{"compound": "orthorhombic InAlPAs", "space_group": "Pmn2₁, orthorhombic", "method": "MACE-MPA-0 (machine-learned potential)", "lowest zone-centre optic mode frequency (negative when imaginary) [cm^-1]": 67.08}